Formula, Space group, Case, Functional, Remark, Result
monoclinic HfO₂, "P2₁/c, no. 14", "Se_{O} defect, O sublattice position coordinated by 4 Hf atoms, mean separation 2.20 Å, total spin magnetization 0 μB (charge state +4), 1 μB (charge state +3), metastable state of the +3 defect", HISS, "it has rearranged away from the named sites; one charge is never the lowest (negative U); an unsure charge correction; such barriers missed their lab check, and real ones can be far lower", "ΔEb for e⁻ capture (Marcus), initial charge state +4 0.13 eV"
diamond cubic Si, "Fd3̄m, no. 227", "Taᵢ defect, net spin moment: 2 μB for charge +1, 1 μB for charge 0", DD-r²SCAN, "the spin is unsure; such barriers missed their lab check, and real ones can be far lower", "ΔEb for e⁻ capture (Marcus), initial charge state +1 0.72 eV; Marcus barrier height for hole trapping at the defect with charge 0 0.83 eV"